Computed values

Q: What does DFT-LDA give for CdMgPI (#156) (remark: doubtful)?
A: The directionally averaged hole effective mass (harmonic mean) is 0.109 m₀.

Q: What does DFT (PBE) give for Sc2In2AlN5 (Imm2) (remark: doubtful)?
A: The directionally averaged hole effective mass (harmonic mean) is 0.439 m₀.

Task: estimate the DFT (PBEsol) result for rhombohedral BaTiO3 (R3m) (remark: doubtful).
Answer: directionally averaged hole effective mass (harmonic mean) 1.194 m₀

Task: estimate the DFT (PBE) result for gallium aluminum phosphide (GaAl2P3) (#9) ((010) plane strained biaxially by +2.4%).
Answer: directionally averaged hole effective mass (harmonic mean) 0.294 m₀, strain-induced change in total energy 12.41 meV/atom and average in-plane normal stress (+ tensile, − compressive) 3.929 GPa

As measured, unstrained GaAs (F-43m) has a hole mass of 0.47 m_e (averaged mass).
Task: estimate the TASK result for zinc-blende GaAs (F-43m) (+2% biaxial strain in the (110) plane, other dimensions held).
Answer: directionally averaged hole effective mass (harmonic mean) 0.137 m₀

Q: What does r2SCAN meta-GGA give for a nanosheet of LaTe2I2?
A: The directionally averaged hole effective mass (harmonic mean) is 3.709 m₀.

Q: What does DFT (PBEsol) give for thallium strontium lead iodide (Tl2SrPbI6) (#12) ((001) plane strained biaxially by -4.5%) (remark: doubtful)?
A: The directionally averaged hole effective mass (harmonic mean) is 0.413 m₀.

Q: What does TASK give for In2BN3 (#186)?
A: The directionally averaged hole effective mass (harmonic mean) is 0.320 m₀.

Q: What does DFT-LDA give for scandium aluminum nitride (Sc2AlN3) (#15)?
A: The directionally averaged hole effective mass (harmonic mean) is 0.402 m₀.

Task: estimate the r2SCAN meta-GGA result for PbGeSi2O8 (#12).
Answer: directionally averaged hole effective mass (harmonic mean) 1.404 m₀

In the lab, unstrained TiO2 (anatase, I41/amd) shows a hole mass of 0.8 m_e (298 K).
Q: What does GFN1-xTB (tight binding) give for titanium dioxide(B) (-1% strain applied along the [010] axis) (remark: doubtful)?
A: The directionally averaged hole effective mass (harmonic mean) is 2.847 m₀.

Q: What does LDA (VWN) give for magnesium mercury oxide (Mg2HgO3) (#164) (remark: doubtful)?
A: The directionally averaged hole effective mass (harmonic mean) is 1.036 m₀.

Q: What does r2SCAN meta-GGA give for HfWO5 (Pmn21) (-1.5% uniaxial strain along [001]) (remark: doubtful)?
A: The directionally averaged hole effective mass (harmonic mean) is 1.287 m₀.

Q: What does optB88-vdW give for a nanosheet of ZrHfSiGeTe8?
A: The directionally averaged hole effective mass (harmonic mean) is 0.220 m₀.

Task: estimate the DFT (PBE) result for magnesium cadmium zinc oxide (MgCd2ZnO4) (#156) ((11-20) plane strained biaxially by -1.5%).
Answer: directionally averaged hole effective mass (harmonic mean) 0.333 m₀, strain-induced change in total energy 2.957 meV/atom and average in-plane normal stress (+ tensile, − compressive) -2.013 GPa

Task: estimate the DFT (PBEsol) result for hexagonal YAlO3 (P63/mmc).
Answer: directionally averaged hole effective mass (harmonic mean) 1.156 m₀

Experiment gives unstrained Se (trigonal, P3121) a hole mass of 1.4 m_e (density-of-states).
Task: estimate the DFT-LDA result for selenium (#152) (biaxially strained by +1.5% in the (0001) plane, cell otherwise fixed).
Answer: directionally averaged hole effective mass (harmonic mean) 0.241 m₀

Q: What does PBE+D3(BJ) give for NaSb2NbO6 (#99)?
A: The directionally averaged hole effective mass (harmonic mean) is 1.125 m₀.

Q: What does r2SCAN+D3(BJ) give for CuNa2ClBr2 (#156) (remark: doubtful)?
A: The directionally averaged hole effective mass (harmonic mean) is 2.657 m₀.

Task: estimate the DFT (PBEsol) result for ScAl2B5P8 (Cm).
Answer: directionally averaged hole effective mass (harmonic mean) 0.423 m₀

Task: estimate the r2SCAN+rVV10 result for cadmium mercury zinc sulfide (Cd2HgZnS4) (#156).
Answer: directionally averaged hole effective mass (harmonic mean) 0.337 m₀

Task: estimate the revTPSS result for HfSiC2 (P3m1).
Answer: directionally averaged hole effective mass (harmonic mean) 0.804 m₀

Q: What does DFT (PBEsol) give for AlGa3SbPAs2 (#6) ((001) plane strained biaxially by -1.5%) (remark: doubtful)?
A: The directionally averaged hole effective mass (harmonic mean) is 0.136 m₀.

Q: What does DFT (PBEsol) give for ordered ZnS0.5Se0.5 (#156) (-1% strain applied along the [0001] axis)?
A: The directionally averaged hole effective mass (harmonic mean) is 0.342 m₀, the strain-induced change in total energy is 0.734 meV/atom and the stress along the uniaxial loading direction (positive for tension) is -1.092 GPa.

Task: estimate the DFT-LDA result for B2NP (#187) (at p = 1 GPa).
Answer: directionally averaged hole effective mass (harmonic mean) 0.102 m₀

Q: What does r2SCAN meta-GGA give for BaSrTi2O6 (I4mm) (-1.2% biaxial strain in the (001) plane) (remark: doubtful)?
A: The directionally averaged hole effective mass (harmonic mean) is 1.214 m₀.

Q: What does r2SCAN meta-GGA give for yttrium zinc gallium oxide (YZnGaO4) (#160)?
A: The directionally averaged hole effective mass (harmonic mean) is 1.716 m₀.

Task: estimate the DFT (PBE) result for LuCsS2O8 (#12) (remark: doubtful).
Answer: directionally averaged hole effective mass (harmonic mean) 3.572 m₀

Task: estimate the DFT-LDA result for calcium manganese oxide (CaMnO2) (#12) (remark: doubtful).
Answer: directionally averaged hole effective mass (harmonic mean) 1.308 m₀

Task: estimate the r2SCAN meta-GGA result for HfZr2TiO8 (I-42m) (+1.6% uniaxial strain along [001]).
Answer: directionally averaged hole effective mass (harmonic mean) 1.742 m₀

Q: What does r2SCAN meta-GGA give for a sheet of WMo3S8 (+3% uniaxial strain along a shortest lattice vector)?
A: The directionally averaged hole effective mass (harmonic mean) is 1.993 m₀, the strain-induced change in total energy is 9.983 meV/atom and the in-plane uniaxial stress (+ tensile, − compressive) is 3.610 N/m.

Task: estimate the DFT (PBE) result for aluminum scandium oxide (AlSc3O6) (#146) (remark: doubtful).
Answer: directionally averaged hole effective mass (harmonic mean) 1.367 m₀